First-principles data

DD-PBE0 on HSE06 geometries gives Na on Sr's site next to Sc on Ti's site in tetragonal SrTiO3 in I4/mcm (charge -1, spin 1/2, about C1 symmetry, nucleus: Sr with 12 O at 2.63 to 2.88 Å, 2.87 Å from the atom with the most spin) (remark: this charge is never the stable one; some of the distortion may be the host's own; the isotropic part lacks core polarization) an isotropic ⁸⁷Sr hyperfine coupling a of 2.98 MHz and an axial ⁸⁷Sr hyperfine coupling b (A∥ = a + 2b) of -0.16 MHz.